Computed values

According to HSE06, Bi_Sb (site 1 of 4) in Ge2Sb4SeTe7 (Cm) (site fraction 1/12) has a theoretical largest eigenvalue gap in the neighborhood of the Fermi level of 0.211 eV and a theoretical gap between the highest occupied and lowest unoccupied levels of 0.211 eV.

According to r²SCAN, the (001) surface of MnCo4Ge6 (I-42m) (slab thickness = 12.8 Å) has a density of electronic states g(E) within roughly 0.2 eV on either side of the Fermi level of 0.352 states/eV per atom, a spin polarisation of the electronic states near the Fermi level of -6.37 % and a maximum local spin moment of 4.257 μB.